Simulation summary

Measurements on SiO2 (amorphous) find an electron mass of 0.5 m_e (film, tunnelling effective mass, thermally grown thin oxide, Fowler-Nordheim tunnelling).
Task: estimate the GGA-PBEsol result for silica [C2/c].
Answer: CBM effective mass 0.55 m_e